Computed values

When cubic Nb₄Rh₄Sn₃Sb (P-43m) is calculated with optB88-vdW, the N(E) within ~0.4 eV of E_F is 0.909 states/eV per atom.